AlNiFeNb (space group F-43m) by r2SCAN -> bulk modulus 190 GPa
Na2ScPuTe4 (space group P2/m) by r2SCAN+rVV10 -> nearest neighbours (Sc–Te) 2.97 Å, nearest neighbours (Pu–Te) 3.11 Å, nearest neighbours (Na–Te) 3.15 Å
germanium monosulfide (GeS) (space group Imm2) by r2SCAN+rVV10 -> calculated least direct gap slope with log volume 0.61 eV, hydrostatic bulk modulus 13.3 GPa [lab value: GeS (alpha-SnS type, Pnma): bulk modulus = 40.7 GPa]
CrIn2F5 (space group P-1) by r2SCAN+U -> nearest neighbours (Cr–F) 1.89 Å, nearest neighbours (In–F) 2.36 Å